Calculated properties

At the r²SCAN level, a Ga atom (bonded to 4 O; 3.11 Å from the defect) at an O vacancy (charge 0; the missing O was bonded to 1 In, 1 Ga and 1 Zn; nearest metals Zn at 1.5 Å, Ga at 1.6 Å, In at 2.5 Å, Ga at 3.1 Å and Ga at 3.1 Å) in amorphous oxide with a metal composition of In:Ga:Zn = 1:3:2 (remark: such values missed their lab check; a learned potential made the glass) shows a quadrupole coupling C_Q of ⁷¹Ga of 16.4 MHz and a field-gradient asymmetry η of 0.60.
At the r²SCAN level, B on Mg's site next to interstitial H in MgO in Fm-3m (in its lowest form at each charge) (remark: not checked against measurements) shows a lowest principal value of the elastic dipole (positive if it expands the crystal) (charge +2, Fermi level at the valence band top) of 2.0 eV, a middle principal value of the elastic dipole (positive if it expands the crystal) (charge +2, Fermi level at the valence band top) of 6.0 eV and a highest principal value of the elastic dipole (positive if it expands the crystal) (charge +2, Fermi level at the valence band top) of 14.1 eV.
At the HSE06 ΔSCF level, a Si atom (bonded to 2 N at 1.80 to 1.98 Å and 1 Si at 2.34 Å; 1.4 Å from the defect's centre; 4.2 Å into the amorphous Si3N4 from the interface at the Ga face (0001) of GaN) at an N vacancy (charge -1; 5.1 Å into the amorphous Si3N4 from the interface at the Ga face (0001) of GaN) in a stack of Si3N4/GaN (polar faces) (remark: atoms' shifts narrowly missed their lab check; one small model of the interface; includes a wider rearrangement of the stack; the frozen core made Si's shifts 12% too large in test molecules; not converged with the cell's size) shows a core-level Si 2p binding-energy shift (relative to the mean line inside the amorphous Si3N4 without the defect) of -2.71 eV.
At the r²SCAN level, a nitrogen–silicon defect pair (N_Ge–Si_Ge) in diamond-cubic germanium (total magnetization (μB): 1 for q = 0, 0 for q = -1) (remark: from an extrapolated curve; such values missed their lab check) shows a relaxation energy (charge 0, from the geometry of charge -1) of 0.23 eV and a Huang Rhys factor (charge 0, from the geometry of charge -1) of 16.
At the r2SCAN+rVV10 level, the etch step (*N)2SiF2 + HF(g) + HF(g) → (*N)SiF3 + *NH + HF(g) (HF breaking the Si-N back bond, with a second HF as the proton's relay; once the site has reacted with 1 HF) on a-Si3N4 (4.3 F nm⁻², 4.3 NH nm⁻²) (central Si with r(Si–F) = 1.58, 1.58 Å and r(Si–N) = 1.72, 1.74 Å before reaction, scissile bond 1.72 Å, A_cell = 1.16 nm²) (remark: not checked against measurements; one patch of a glass that a learned potential made; one site of one small amorphous model; the surface is metastable, as it has a lower form) shows a co-adsorption energy of both molecules before reaction (negative if bound) of -1.03 eV and a reaction energy (from the separated reactants to the separated products, at the best site found) of -1.49 eV.
According to r2SCAN+rVV10//rev-vdW-DF2, the reaction CH3NH2* → CH3* + NH2* on Ni/Si-terminated NiSi(111) (remark: the same calculation in rev-vdW-DF2 missed its lab check) has an activation barrier from the adsorbed reactant of 1.70 eV and an energy of the transition state relative to the gas-phase reactant of 0.00 eV.
At the r2SCAN + Boltzmann transport with a constant mean free path level, MoPRh in Pnma (structure optimized with r2SCAN, axes chosen so that c > a > b) (remark: this method missed its lab check; the mean Hall coefficient's sign depends on the scattering that is assumed; so anisotropic that a polycrystal's value can lie far from the mean) shows an ordinary weak-field Hall coefficient at 295 K (negative if electron-like) (field along a) of 6.33 ×10⁻¹⁰ m³/C, an ordinary weak-field Hall coefficient at 295 K (negative if electron-like) (field along b) of -17.4 ×10⁻¹⁰ m³/C, an ordinary weak-field Hall coefficient at 295 K (negative if electron-like) (field along c) of -5.84 ×10⁻¹⁰ m³/C and an ordinary weak-field Hall coefficient at 295 K (negative if electron-like) (averaged over directions) of -5.64 ×10⁻¹⁰ m³/C.
According to r2SCAN ΔSCF on r2SCAN+rVV10 geometries, a C atom (in C2H3O2; bonded to 2 O and C) of reacted acetic acid (split into C2H3O2 (on Hf) and H (on O)) on surface-hydroxylated m-HfO2(001) (7.6 OH_br/nm²) (coverage 0.95 × 10¹⁴ cm⁻²) (remark: not checked against measurements; other products may be lower) has an initial-state part of the C 1s shift (relative to C bonded to 2 O and C in gaseous AcOH) of 0.08 eV.
At the ωB97M-V//ωB97X-D3(BJ) level, the gas-phase dissociative electron attachment e⁻ + Hf(iPr)(OMe)3 → Hf(OMe)3 + iPr⁻ (remark: not checked against measurements) shows a thermochemical threshold energy at 0 K of 3.29 eV.
At the HSE06 on r2SCAN+rVV10 geometries level, w-AlN:Sc with Sc at 25% of cation sites (ε = -2% (biaxial), (0001) film, Al36Sc12N48 SQS supercell, collective wurtzite-to-wurtzite inversion via the layered-hexagonal geometry) shows a calculated band gap (at the transition state) of 2.9 eV.
At the a collision-limit estimate on r2SCAN-D4//PBE0-D3(BJ) level, the gas-phase reaction Rh(hfac)(CO)2 → Rh(hfac)(CO) + CO (hfac: hexafluoroacetylacetonato) (remark: not checked against measurements) shows a log10 of an upper bound on the high-pressure rate constant in s⁻¹ (200 °C) of -8.3, a log10 of an upper bound on the high-pressure rate constant in s⁻¹ (300 °C) of -3.7 and a log10 of an upper bound on the high-pressure rate constant in s⁻¹ (400 °C) of -0.4.
According to ωB97M-V//ωB97X-D3(BJ), gaseous AgCl(C2H4) (name: chloro(ethylene)silver) (remark: not checked against measurements) has a vertical ionization energy of 9.50 eV, an adiabatic ionization energy of 9.41 eV, a vertical electron affinity of 0.11 eV, an adiabatic electron affinity of 0.65 eV and an anion vertical detachment energy of 1.51 eV.
According to r2SCAN+rVV10 with PBEsol's Born charges and ε∞, Ruddlesden-Popper Sr4Ti3O10 ((001) film at +1% biaxial strain, space group Fmm2, the ideal Ruddlesden-Popper cell's axes a ≤ b, single domain at 0 K and fixed strain) (remark: this method missed its lab check; functionals disagree on whether it's polar; the cell is polar, so this may be a frozen ferroelectric's response) has a permittivity between fields of ±1 MV/cm (normal to the film) of 33.5, a polarization induced by 1 MV/cm (normal to the film) of 2.88 μC/cm² and an energy density stored at 1 MV/cm (normal to the film) of 1.44 J/cm³.
According to r2SCAN+rVV10, rutile TiO2 with 6 Ge for Ti in 8 formula units (one quasi-random cell, stress-free, space group Imm2, the ideal rutile cell's axes a ≤ b) (remark: not checked against measurements; undoped rutile TiO2 comes out much too soft; includes local shifts around the defects) has a mean polar displacement of Ti along a of 0.000 Å, a mean polar displacement of Ti along b of 0.000 Å, a mean polar displacement of Ti along c of 0.002 Å and an ionic polarization from formal charges of 0.6 μC/cm².
According to transition-state theory on HSE06-D3(BJ)//r2SCAN+rVV10, the reaction pyrrole → NC4H4* + H* (by N-H scission, opening one of the surface's Si-O bonds) on methylated amorphous SiO2 (a model of SiOCH), with 2.8 Si-CH3 and 1.4 OH per nm² (1.45 nm² cell, gas at 10 Pa) (remark: r2SCAN+rVV10 missed its lab check on sticking probabilities; one patch of a glass that a learned potential made; the product can fall back, so it assumes a further step that takes 1 s; the slab may have a lower form; with estimated vibrations) has a log10 of the net rate per site in s⁻¹, ignoring competing reactions (150 °C) of -26.1, a log10 of the net rate per site in s⁻¹, ignoring competing reactions (250 °C) of -23.6, a log10 of the net rate per site in s⁻¹, ignoring competing reactions (350 °C) of -22.0 and a log10 of the net rate per site in s⁻¹, ignoring competing reactions (450 °C) of -20.8.
At the r2SCAN with semicore states level, an O atom (bonded to 1 In and 2 Zn at 1.96 to 2.06 Å) in low-density amorphous InGaZnO4 (5.53 g/cm³) (defect-free, melt-quenched sample 6) (remark: such values missed their lab check; a learned potential made the glass) shows a quadrupole coupling C_Q of ¹⁷O of 4.25 MHz.
According to non-spin-polarized r2SCAN+rVV10//rev-vdW-DF2 in VASP, the reaction Al(Me-amd)(CH3)* → Al(Me-amd)* + CH3* on θ-CuAl2(001) (Me-amd: N,N'-dimethylacetamidinate) (remark: the same calculation in rev-vdW-DF2 missed its lab check; these minima needn't be the lowest) has a forward barrier from the local minimum just before the transition state of 0.514 eV and a reverse barrier from the local minimum just after the transition state of 0.063 eV.
At the LAK on r2SCAN geometries level, a Ga atom (neighbours O at 1.82, 1.85, 1.86 and 1.89 Å; nearest metal Ga at 3.14 Å; 4.35 Å from the defect) at an O vacancy (charge +1; the missing O was bonded to 1 In and 2 Ga; nearest metals In at 1.2 Å, Ga at 2.6 Å, Ga at 3.1 Å, Ga at 3.3 Å and Zn at 3.4 Å) in amorphous In-Ga-Zn oxide (In:Ga:Zn = 1:4:1) (remark: a learned potential made the glass; this form is never the stable one in HSE06) shows a net s spin on the atom (in its PAW sphere) of 0.002 electrons, a net p spin on the atom (in its PAW sphere) of 0.003 electrons and a net d spin on the atom (in its PAW sphere) of 0.002 electrons.
At the harmonic transition-state theory on optB88-vdW//rev-vdW-DF2 level, the reaction RuCl* + H* → Ru* + HCl* on Ru(0001) (remark: the same calculation in rev-vdW-DF2 missed its lab check on barriers; probably too high; only an estimate, as no saddle converged) shows a log10 of the forward rate constant in s⁻¹ (200 °C, per site at unit coverages) of -5.8, a log10 of the forward rate constant in s⁻¹ (300 °C, per site at unit coverages) of -2.2, a log10 of the forward rate constant in s⁻¹ (400 °C, per site at unit coverages) of 0.4 and a log10 of the backward rate constant in s⁻¹ (300 °C, per site at unit coverages) of 13.1.
According to r2SCAN+rVV10, the reaction Zr-O + H2 → Zr-H + H-O of one molecule with one Zr-O bond in glassy ZrO2 (final state of the reaction at one typical site: 2.12 Å bond, attacked Zr with 7 O neighbors, leaving O with 3 Zr neighbors, angles to the bond 107° and 108°) (remark: a learned potential made the glass; other bonds change too; the attacked bond doesn't fully break) has a Bader charge of the attacked Zr of 2.61 e, a Bader charge of the leaving O of -1.32 e, a Bader charge of the molecule's attacking H of -0.49 e and a Bader charge of the transferred H of 0.59 e.
According to r2SCAN-D4//PBE0-D3(BJ), the gas-phase reaction AlMe2(nBu) → AlHMe2 + C4H8 (C4H8: 1-butene) (remark: not checked against measurements) has a reaction enthalpy at 298 K of 121.1 kJ/mol.
According to LAK on r2SCAN geometries, a Zn atom (bonded to 4 O; 3.82 Å from the defect) at interstitial H (charge +1; as a hydroxyl; nearest metals Ga at 2.4 Å, Ga at 2.4 Å, Ga at 2.9 Å, Ga at 3.1 Å and Ga at 3.7 Å) in amorphous Ga-Zn oxide (Ga:Zn = 1:1) (remark: such values missed their lab check; a learned potential made the glass) has a quadrupole coupling C_Q of ⁶⁷Zn of -13.4 MHz.
According to r²SCAN, Si on W's site in W2C in P-31m (rich limits set by the pure elements or spontaneous vacancies, ignoring other compounds) (remark: not checked against measurements) has a solution energy (W-rich, Si from bulk Si) of 1.94 eV and a solution energy (C-rich, Si from bulk Si) of 1.90 eV.
According to ωB97X-D3(BJ), gaseous Al(acac)3⁺ (doublet, cation of: tris(acetylacetonato)aluminium) has a zero-point energy of 9.316 eV.
At the HSE level, an N atom (bonded to 1 H at 1.02 Å and 3 Ga at 1.94 to 1.96 Å; 1.0 Å into the GaN from the interface at the N face (000-1) of GaN) in a stack of Al2SiO5 on (0001)-oriented GaN (remark: one small model of the interface) shows an intrinsic-atomic-orbital (IAO) charge of N (ground state) of -0.82 e.
At the LAK on r2SCAN geometries level, an O atom (bonded to 2 In and 2 Zn; 3.64 Å from the defect) at an O vacancy (charge 0; the missing O was bonded to 1 In and 3 Zn; nearest metals Zn at 1.7 Å, In at 1.9 Å, Zn at 1.9 Å, Zn at 2.2 Å and Zn at 3.0 Å) in amorphous In-Zn oxide (In:Zn = 1:3) (remark: such values missed their lab check; a learned potential made the glass; it may ionize in a larger cell) shows a quadrupole coupling C_Q of ¹⁷O of 3.24 MHz.
According to B3LYP-D4/C-PCM, the third transition state in the aqueous cleavage of the Si-N bond of Si(NH2)2(OH)-NHSiH3 (a cluster model of silicon nitride) by water (helped by acetic acid) (3 further explicit waters, etchant at 1 mol/L, associative path; at this point: 2 H transfers) has a Si-N distance (bond to the leaving group) of 1.738 Å and a magnitude of the imaginary frequency of 541 cm-1.
At the GGA-PBEsol level, Sc_Ti at the prismatic ⟨a⟩ edge dislocation in Ti (titanium) in P63/mmc (dislocation with 1/3⟨11-20⟩ Burgers vector on the (1-100) slip plane, line sense along [0001], supercell length 9.2 Å per defect along the line) shows a distance from Sc to its nearest atom (in the bulk) of 2.89 Å and a Löwdin charge of Sc (in the bulk) of 0.02 e.
According to PBE0-D3(BJ)//ωB97X-D3(BJ), the removal of one hydrogen atom from an isolated B2(OH)4 molecule to leave HOB(OH)B(O)OH (parent molecule: tetrahydroxydiboron) (remark: not checked against measurements) has a bond dissociation energy at 0 K of 4.33 eV.
According to r2SCAN+rVV10//rev-vdW-DF2, the reaction HBr* + O* → OH* + Br* on Si-terminated tetragonal MoSi2(112) (remark: the same calculation in rev-vdW-DF2 missed its lab check; the surface itself rearranges; the top lies below the separated reactants or products) has an activation barrier from the separately adsorbed reactants of -0.11 eV.
According to r2SCAN+rVV10, perovskite-phase CaTiO3 with 1 scandium and 1 niobium co-substituted for titanium in every 8 formula units (minimum-energy configuration among those examined, symmetry P1, at zero applied stress) (remark: not checked against measurements) has a share of O in the valence band edge of 0.95, a share of Ti in the conduction band edge of 0.77 and a share of Nb in the conduction band edge of 0.18.
According to harmonic transition-state theory on r2SCAN+rVV10//rev-vdW-DF2, the reaction Ir(EtCp)(cod)* → Ir(cod)* + (EtCp)* on Ir(111) precovered with 3.7 NH per nm² (1.61 nm² cell, cod: 1,5-cyclooctadiene) (remark: the same calculation in rev-vdW-DF2 missed its lab check on clean surfaces' barriers; the search may have missed a lower arrangement of the layer; the saddle is mainly another motion than the bond's breaking; may be too fast, as any rise to the separated fragments isn't counted) has a log10 of the forward rate constant in s⁻¹ (200 °C) of -0.2, a log10 of the forward rate constant in s⁻¹ (300 °C) of 2.1 and a log10 of the forward rate constant in s⁻¹ (400 °C) of 3.8.